Computed values

GGA-PBEsol run on Ge3C (space group #160) finished: density of states within about 0.2 eV of the Fermi level = 0.163 states/eV per atom, mean Fermi velocity = 4.408 10⁵ m/s, shear modulus (Hill average) = 49.74 GPa, Young's modulus (Hill average) = 126.2 GPa, elastic constant C11 = 139.8 GPa, elastic constant C12 = 57.59 GPa
BLYP run on CaAgZnAl2 (space group #44), constrained to the SrAgZnAl2 lattice finished: density of states within about 0.2 eV of the Fermi level = 0.467 states/eV per atom
PBEsol+DMFT run on Ti3AlB (space group Pm-3m) finished: calculated band gap = 0.0 eV
GGA-PBEsol run on MgCd4Te3S2 (space group #8) (remark: doubtful) finished: static dielectric constant = 11
GGA-PBEsol run on Sc6In4GaSn (space group #139) finished: bulk modulus = 75 GPa
LDA+SOC run on In3As2 (space group #166) finished: density of states within about 0.2 eV of the Fermi level = 0.382 states/eV per atom
HSE run on zinc-blende BeSe (space group #216), strained +3% in shear between [001] and [110] finished: calculated band gap = 3.4 eV [experiment: unstrained BeSe (F-43m): band gap 4.2 eV]
r²SCAN run on B3NP2 (space group Imm2) finished: calculated band gap = 0.9 eV